DFT results

Ca₂Ag intermetallic (P-62m, no. 189), (10-10) surface, 7.1 Å thick film by HSE06 (remark: doubtful: it includes the strain energy of another functional's geometry) → E_surf 0.54 J/m2
bcc V, (111) surface, 12.0 Å thick film by MEAM (force field) → E_surf 2.72 J/m2 [experimental value: V (bcc, Im-3m): mean surface energy 2.5 J/m²]
Sc2Pd3Sn2 (R3m), (11-20) surface, 6.8 Å film by r2SCAN → E_surf 1.28 J/m2
MgSc₃Fe₂ intermetallic (P4/mmm, no. 123), (110) surface, 4.4 Å thick film by PBEsol → E_surf 1.37 J/m2
Mg₄AgGa₅ intermetallic (P4/mmm, no. 123), (101) surface, 6.0 Å thick film by r2SCAN (remark: doubtful: the cells may differ in a second way, such as a distortion that only some of them made, so their differences needn't come from the stated change) → E_surf 0.66 J/m2
BaLaNiRuO₆ (I-4, no. 82), (100) surface, 8.3 Å thick film by r2SCAN → E_surf 1.21 J/m2
Mg₄Pd₅Au intermetallic (P4/mmm, no. 123), (110) surface, 6.8 Å thick film by PET-MAD-S 1.6 (machine-learned potential) → E_surf 1.22 J/m2
Ge₅S₂Se₂Te (R3m, no. 160), (11-20) surface, 7.8 Å thick film by r²SCAN+SOC (remark: doubtful: it includes the strain energy of another functional's geometry) → E_surf 0.19 J/m2
CaPd₂Sn intermetallic (P6₃/mmc, no. 194), (10-10) surface, 7.9 Å thick film by HSE12 (remark: doubtful: it includes the strain energy of another functional's geometry) → E_surf 1.13 J/m2
Hf₃SiC (Cmcm, no. 63), (110) surface, 9.7 Å thick film by PBEsol → E_surf 2.70 J/m2
MnIr₄ intermetallic (I4/m, no. 87), (001) surface, 7.6 Å thick film by BLYP (remark: not the ground state; doubtful: it includes the strain energy of another functional's geometry) → E_surf 2.33 J/m2
Pb5SSe2Te2 (I4mm), (110) surface, 8.8 Å film by PET-OMat-S (machine-learned potential) → E_surf 0.17 J/m2
SrScCuTe₃ (strontium scandium copper telluride) (Cmcm, no. 63), (110) surface, 12.1 Å thick film by r2SCAN → E_surf 0.52 J/m2
ZnGa₄Al₅ intermetallic (P2/m, no. 10), (110) surface, 4.1 Å thick film by LDA (remark: doubtful: it includes the strain energy of another functional's geometry) → E_surf 0.80 J/m2
CsHg₂GaSe₄ (cesium mercury gallium selenide) (I222, no. 23), (001) surface, 13.7 Å thick film by SG4 (remark: doubtful: it includes the strain energy of another functional's geometry) → E_surf 0.08 J/m2
BaAuSn intermetallic (Imm2, no. 44), (100) surface, 9.9 Å thick film by r2SCAN → E_surf 0.70 J/m2
Mn₃Ge₂ (manganese germanide) (R-3m, no. 166), (10-11) surface, 4.2 Å thick film by PBEsol (remark: doubtful) → E_surf 1.63 J/m2
Ti₆CN₂O₃ (C2/m, no. 12), (100) surface, 12.8 Å thick film by PBEsol → E_surf 1.47 J/m2
AuZn5 (P-62m), (10-10) surface, 16.5 Å film by vdW-DF-C09 (remark: doubtful: it includes the strain energy of another functional's geometry) → E_surf 1.79 J/m2
Sr₃P₂ (strontium phosphide) (P-3m1, no. 164), (10-10) surface, 4.4 Å thick film by PBEsol → E_surf 1.07 J/m2
Ca₃RhSn₃ intermetallic (C2/m, no. 12), (110) surface, 8.4 Å thick film by rVV10 (remark: doubtful: it includes the strain energy of another functional's geometry) → E_surf 0.93 J/m2
CaMgCu2P2 (P-3m1), (11-20) surface, 5.9 Å film by HSE06 (remark: doubtful: it includes the strain energy of another functional's geometry) → E_surf 1.04 J/m2
Sr3MnN3 (P63/m), (0001) surface, 10.4 Å film by r2SCAN (remark: doubtful) → E_surf 0.67 J/m2
Ta₃Zn₂N (tantalum zinc nitride) (P4₁32, no. 213), (001) surface, 5.2 Å thick film by GAM (remark: doubtful: it includes the strain energy of another functional's geometry) → E_surf 2.93 J/m2